Calculations on C diffusion along the coincidence interface of Mo(110) with Ru(0001) (coincidence lattice with 15:16 surface cells, θ = 24.7°, ε(Ru) = 3%, 0.9%) with RPBE (remark: the same calculation in r2SCAN missed its lab check; an idealized interface) yield an interstitial C migration energy along [-111] of 1.60 eV and an interstitial C migration energy along [1-12] of 1.60 eV.

Calculations on an O atom (bonded to 2 In and 2 Ga; 3.54 Å from the defect) at two interstitial H from a split H2 (charge 0; as one H on metal and a hydroxyl; the metals nearest to either H are In at 1.8 Å, Ga at 2.6 Å, In at 2.7 Å, In at 2.7 Å and In at 2.8 Å) in indium gallium oxide (amorphous, 2 In per 1 Ga) with r2SCAN (remark: such values missed their lab check; a learned potential made the glass) yield a C_Q (e²qQ/h) of ¹⁷O of -3.30 MHz and an asymmetry η_Q of the quadrupole coupling tensor of 0.37.

With CCSD(T)//ωB97X-D3(BJ), we obtain for the process e⁻ + BH2(NiPr2) → BH2 + NiPr2⁻ (dissociative attachment, gas phase) (remark: not checked against measurements) a reaction threshold energy from thermochemistry at 0 K of 4.77 eV.

With r2SCAN, we obtain for a single Br atom inserted into amorphous Ta36Si14N50 (in one cell, at the most stable site, with nearby atoms Ta 2.74, N 2.83, Si 2.86, Ta 2.88, N 2.94, Ta 2.95, N 3.00, Ta 3.06, Ta 3.14, Ta 3.46 Å away) (remark: a most stable site has a host atom moved to another place, and a lower one may have been missed; a learned potential made the glass) a lowest of the three local vibrational mode (LVM) frequencies of Br in the frozen host of 119 1/cm, an intermediate of the three vibrational eigenfrequencies of the Br atom in a static host of 137 1/cm and a vibrational frequency ν_max of Br (highest of 3 modes, fixed host) of 171 1/cm.

With r²SCAN with a full core hole, we obtain for an O atom (neighbours Ga at 1.88 Å (which has 4 O), Ga at 1.91 Å (4 O), In at 2.18 Å (5 O), In at 2.26 Å (5 O)) in amorphous In-Ga oxide (In:Ga = 1:1) (defect-free, quenched sample 8, 1 eV broadening, energy scale calibrated to ZnO's measured peak) (remark: such values missed their lab check; a learned potential made the glass) an O K-edge onset energy (σ = 0.25 Mb) of 533.13 eV, a center of gravity of the O K-edge absorption from 528 to 548 eV of 538.76 eV, an energy of the 1st of 3 peaks in the oxygen K-edge X-ray absorption spectrum of 534.8 eV, an energy of the 2nd of 3 peaks in the O K-edge XANES of 537.0 eV and an energy position of peak 3 of 3 in the O K-edge absorption spectrum of 540.9 eV.

Calculations on Ga on As's site next to S on As's site in zinc-blende GaAs (F-43m) (charge -1, Cs symmetry, atom: the defect's S, with 4 Ga as neighbours) with r2SCAN yield an on-site force constant along the stiffest axis (all other atoms fixed) of 7.50 eV/Å², a second-largest eigenvalue of the single-atom Hessian (all other atoms frozen) of 6.59 eV/Å² and an on-site force constant along the softest direction (all other atoms fixed) of 5.24 eV/Å².

Calculations on a Zn atom (bonded to 4 O; 3.98 Å from the defect) at an O vacancy holding one H (charge +1; as H on metal; the missing O was bonded to 3 In and 1 Zn; nearest metals Zn at 2.0 Å, In at 2.3 Å, In at 2.4 Å, In at 2.8 Å and In at 2.8 Å) in In-Ga-Zn oxide (amorphous, 5:1:6 metal atomic ratio) with HSE06 on r²SCAN geometries (remark: such values missed their lab check; a learned potential made the glass) yield a ⁶⁷Zn quadrupolar coupling constant C_Q of -13.2 MHz.

With r²SCAN + T-matrix and Boltzmann transport, we obtain for S on Sb's site in AlSb (F-43m) (charge +1, no free-carrier scattering, 1e20 defects/cm³) (remark: this method missed its lab check on dopants that give free carriers) a phonon thermal conductivity at 300 K with the defect's mass mismatch but unchanged force constants of 34.0 W/m·K.

With G0W0@ωB97X-D3(BJ)//ωB97X-D3(BJ), we obtain for gaseous TeEtCl (name: chloro(ethyl)tellurium) (remark: not checked against measurements) an electron binding energy of occupied level 2, numbered downward from the highest with degenerate levels taken together of 10.5 eV, an electron binding energy of occupied level 3, numbered downward from the highest with degenerate levels taken together of 12.0 eV, an electron binding energy of occupied level 4, numbered downward from the highest with degenerate levels taken together of 12.7 eV, an electron binding energy of occupied level 5, numbered downward from the highest with degenerate levels taken together of 13.4 eV, an electron binding energy of occupied level 6, numbered downward from the highest with degenerate levels taken together of 13.8 eV and an electron binding energy of occupied level 7, numbered downward from the highest with degenerate levels taken together of 15.0 eV.

With TASK on r²SCAN+rVV10 geometries, we obtain for a shorted capacitor of polar (Pca21) Hf0.5Zr0.5O2 (111) between Pt(111) electrodes (6 cation planes thick, ordered alloy, fcc Pt strained to fit the film, abrupt single-domain model, polarization counted from cubic fluorite, with 1 O removed for each outermost cation at its top interface, polarized toward the top interface) (remark: not checked against measurements; an electrode reconstructed; the film became polar in the plane at an interface) an out-of-plane electric field E_z inside the film (negative if antiparallel to P) of -7.9 MV/cm.

With HISS, we obtain for O_i defect in amorphous In-Zn oxide, cation ratio In:Zn = 1:2 (site-averaged) (remark: a learned potential made the glass; not checked against measurements; it may sooner change its charge at most sites; a lower hop is often missed) a lowest single-hop barrier (charge 0, the O-O bond passes to another pair of O) of 1.80 eV.

Calculations on sulfur at the phosphorus position (SP) in indium phosphide InP (ground-state configuration in each charge state) with HSE06 yield a change in charged-state formation energy at E_F = VBM, q = +1, hydrostatic ΔV/V = -1.5% of 17 meV, a change in charged-state formation energy at E_F = VBM, q = +1, hydrostatic ΔV/V = +1.5% of -17 meV, a change in defect formation energy at -2% biaxial strain in the (001) plane for charge state +1, with the Fermi level at the VBM of 90 meV, a change in defect formation energy at +2% biaxial strain in the (001) plane for charge state +1, with the Fermi level at the VBM of 100 meV, a change in defect formation energy at -1% strain under uniaxial stress along [110], charge state +1, Fermi level at the VBM of 56 meV and a change in defect formation energy at +1% strain under uniaxial stress along [110], charge state +1, Fermi level at the VBM of 26 meV.

With PBEsol, we obtain for polar orthorhombic (Pca21) HfO2 with Si on 6.25% of the cation sites and Sn on 6.25% of the cation sites (σ = 0, Hf28Si2Sn2O64 SQS (one configuration), monodomain, direction 1 = longest axis, direction 3 = +P defined from the fluorite structure) (remark: not checked against measurements; the polar phase is strongly distorted) an e33 of -2.22 C m⁻², an e31 of -2.47 C m⁻², an e32 of -1.38 C m⁻², an e15 of -0.45 C m⁻² and an e24 of 0.84 C m⁻².

Calculations on a nitrogen interstitial (N_{i}) in zinc oxide ZnO (orientation-averaged, defect charge +1, spin moment 2 μ_B, neglecting scattering by free electrons and holes) with HSE06 (partly with r²SCAN force constants) + T-matrix and Boltzmann transport (remark: the same calculation in r2SCAN missed its lab check on dopants that give free carriers; the defect's scattering is probably a little low; leaves out scattering by the defect's spin or reorientation; from a small supercell, whose images affect the defect strongly) yield a defect concentration n_d that lowers κ_L by 10% at 300 K of 2.7e+19 per cm³ and a defect concentration n_d that lowers κ_L by 50% at 300 K of 4.5e+20 per cm³.

Calculations on the aqueous cleavage of the Si-H bond of Si(SiH3)F2-H (a cluster model of silicon) by NH2O⁻ (3 further explicit waters, etchant at 1 mol/L, associative path) with ωB97M-V/SMD//B3LYP-D4 (remark: this method missed its lab check) yield a ΔE_elec of the reactant complex vs. separated reactants of -28.9 kJ/mol, a ΔE_elec of TS1 (Si–O formation, H transfer) vs. separated reactants of -31.6 kJ/mol, an electronic energy of formation of the first intermediate (adduct) from the isolated reactants of -125.3 kJ/mol, a SCF energy of TS2 relative to the separated reactants, Si-O bond making with H transfer of -77.3 kJ/mol, an electronic energy of the second intermediate (adduct) relative to the isolated reactants of -111.0 kJ/mol and an electronic energy of the third transition state relative to the separated reactants (Si-H breaks and H transfer) of -68.7 kJ/mol.

Calculations on Mg on Hf's site next to W on Hf's site in monoclinic HfO2 (P21/c) (charge -2, spin 1, about C1 symmetry) with PBEsol on HSE06 geometries yield a total spin population on the Hf atoms of 0.14 electrons, a total spin population on the Mg atoms of 0.00 electrons, a total spin population on the O atoms of 0.50 electrons and a total spin population on the W atoms of 1.35 electrons.

Calculations on an O atom (bonded to 3 Al at 1.72 to 2.02 Å; 2.4 Å from the defect's centre; 2.3 Å into the amorphous Al2O3 from the interface) at an O vacancy (charge 0; 3.8 Å into the amorphous Al2O3 from the interface) in a stack of Al2O3/Si(001) with r²SCAN ΔSCF on HSE06 geometries (remark: atoms' shifts narrowly missed their lab check; one small model of the interface; includes a wider rearrangement of the stack) yield an E_B(O 1s, with defect) − E_B(O 1s, same atom without defect) of -0.90 eV.

With transition-state theory with Eckart tunneling on ωB97M-V//ωB97X-D3(BJ), we obtain for the gas-phase oxidative addition IrH(PF3)3 + H2O → IrH2(OH)(PF3)3 (remark: this method missed its lab check on rates; may be far slower at low pressure) a log₁₀ of the second-order rate constant (cm³ molecule⁻¹ s⁻¹) in the infinite-pressure limit at 100 °C of -27.6, a log₁₀ of the second-order rate constant (cm³ molecule⁻¹ s⁻¹) in the infinite-pressure limit at 200 °C of -24.8, a log₁₀ of the second-order rate constant (cm³ molecule⁻¹ s⁻¹) in the infinite-pressure limit at 300 °C of -22.9 and a log₁₀ of the second-order rate constant (cm³ molecule⁻¹ s⁻¹) in the infinite-pressure limit at 400 °C of -21.5.

Calculations on the arsenic–zinc complex (AsN–ZnGa) in gallium nitride GaN (charge 0, spin 1/2, about Cs symmetry, nucleus: As with 3 Ga at 2.28 to 2.29 Å and 1 Zn at 2.37 Å, part of the defect and with the most spin) with r²SCAN on HSE06 geometries yield an eQV_zz/h at the ⁷⁵As nucleus of 194 MHz and an atomic spin population (Voronoi partitioning) of 0.434 electrons.

Calculations on a Cl atom (bonded to Ta) of intact adsorbed TaCl5 on pristine MgO(100) (0.71 nm⁻² coverage) with HSE06 ΔSCF on r²SCAN+rVV10 geometries (remark: its lab check passed, but had no case like this; a bond of the surface opens) yield a Cl 2p3/2 binding energy (referenced to the vacuum level of the adsorbate-free surface, calibrated to one measured line) of 202.94 eV.

Calculations on zincblende Zn0.67Mg0.33O with 8.33% Ca cation substitution (0 GPa, Zn28Mg16Ca4O48 quasirandom supercell, single configuration) with LDA (remark: not checked against measurements) yield an a-axis length of 4.544 Å.

Calculations on interstitial Ta in YAG (Y3Al5O12) (Ia-3d) (with the pure elements as reservoirs) with HSE06 (remark: a lower state may be missing; a hybrid suits this metal reservoir poorly; not checked against measurements) yield a formation energy at the VBM for charge state 0 of 10.46 eV.

Calculations on the hafnium–lithium complex (Hf_{Si}–Li_{i}) in alpha-quartz SiO2 (charge 0, spin 1/2, about C2 symmetry, nucleus: Si with 4 O at 1.60 to 1.63 Å, 3.17 Å from the atom with the most spin, mean of 2 alike) with DD-PBE0 on HSE06 geometries (remark: this charge is never the stable one) yield an atomic spin population (Voronoi partitioning) of 0.004 electrons.

Calculations on an O atom (bonded to 4 Zn at 1.93 to 2.03 Å) in indium zinc oxide (amorphous, 1 In per 3 Zn) (quenched sample no. 7, free of defects) with r²SCAN with semicore states (remark: such values missed their lab check; a learned potential made the glass) yield a C_Q (e²qQ/h) of ¹⁷O of -2.07 MHz.

Calculations on the band of the wag of NH2 bonded to Hf and Si (the highest in wavenumber of 3 such; one mode per cell) at the reacting site after the step N-HfCl3* + N2H4 → N-HfCl2(NHNH2)* + HCl (earlier: HfCl4 binds at N-H and loses Cl as HCl) on NH2/NH-terminated β-Si3N4(0001) (6.0 NH2 nm⁻², 6.0 NH nm⁻²) (simulation cell of 1.5 nm²) with r²SCAN+rVV10 (remark: such values missed their lab check in r2SCAN+rVV10; the product may have lower forms) yield a harmonic vibrational wavenumber ν̃ of 922 1/cm.

Calculations on a Ga atom (bonded to 4 O at 1.82 to 1.89 Å) (the highest in coupling of 3 such) in amorphous In-Ga-Zn oxide (In:Ga:Zn = 1:2:1) (defect-free, quenched sample 6) with LAK on r²SCAN geometries (remark: such values missed their lab check; a learned potential made the glass) yield a ⁷¹Ga QCC (C_Q) of 24.2 MHz.

Calculations on the oxygen interstitial (O_i) in the vicinity of the bixbyite In2O3(001)–amorphous Al2O3 interface (at a depth of 0.4 Å in amorphous Al2O3 from interface 2, bonded to 2 Al + 1 In for q = +2 and to 4 Al for q = -2) with HISS (remark: one site in one model; the defect moves or rebonds away from this site; its depth differs with its charge; the same calculation in HSE06 missed its lab check) yield a charge-transition level (+1/0) above the valence band edge of bixbyite In2O3 of 1.59 eV and a charge-transition level (0/-2) above the valence band edge of bixbyite In2O3 of 3.01 eV.

With PW6B95-D3(BJ)//ωB97X-D3(BJ), we obtain for the gas-phase protolysis Zr(N(CH3)2)4 + HI → Zr(N(CH3)2)3I + HN(CH3)2 (remark: the same calculation in ωB97M-V missed its lab check on transition metals' reaction enthalpies) a heat of reaction ΔH at 298 K of -122.5 kJ/mol.

Calculations on arsenic at the nitrogen position (AsN) in indium nitride InN (neutral, defect concentration 1 × 10²⁰ cm⁻³) with PBEsol (partly with r²SCAN force constants) + T-matrix and Boltzmann transport (remark: the same calculation in r2SCAN missed its lab check; the host's gap nearly or wholly closes in this functional) yield an average inverse relaxation time for phonon-defect scattering at 0.5 THz (force-constant change ΔK only) of 0.021 ns⁻¹, an average inverse relaxation time for phonon-defect scattering at 1 THz (force-constant change ΔK only) of 0.50 ns⁻¹, an average inverse relaxation time for phonon-defect scattering at 1.5 THz (force-constant change ΔK only) of 6.4 ns⁻¹, an average inverse relaxation time for phonon-defect scattering at 2 THz (force-constant change ΔK only) of 92 ns⁻¹, an average inverse relaxation time for phonon-defect scattering at 3 THz (force-constant change ΔK only) of 53 ns⁻¹ and an average inverse relaxation time for phonon-defect scattering at 4 THz (force-constant change ΔK only) of 42 ns⁻¹.

With PBEsol, we obtain for the band of the bend of OH bonded to three Al (the 3rd highest in wavenumber of 4 such; one mode per cell) at the reacting site after the step O-H* + HfCl4 → O-HfCl3* + HCl on hydroxylated α-Al2O3(1-102), with 4.1 terminal OH and 4.1 bridging OH per nm² (1.2 nm² cell) (remark: such values missed their lab check in r2SCAN+rVV10; the product may have lower forms) a harmonic vibrational wavenumber ν̃ of 907 1/cm.

With HSE06-D3(BJ) on r²SCAN+rVV10 geometries, we obtain for an antiparallel bilayer of GaSe-type AlSe on SnS2 midway between AbC AccA and AbC BaaB stacking (registry given bottom first, anions in caps, strained to a shared lattice constant a) (remark: not checked against measurements; sensitive to the layer spacing, which this method didn't relax) an energy relative to AbC AccA stacking of 23.41 meV per unit cell.

Calculations on bismuth at the boron position (BiB) in zincblende BP (at the chemical-potential limit giving the lowest formation energy, Δμ(Bi) = 0 eV, Δμ(B) = -0.96 eV (elemental references)) with r²SCAN with HSE06 band edges (remark: not converged with the cell's size; an unsure finite-size correction; not checked against measurements) yield a formation energy at the VBM for charge state +2 of 5.09 eV.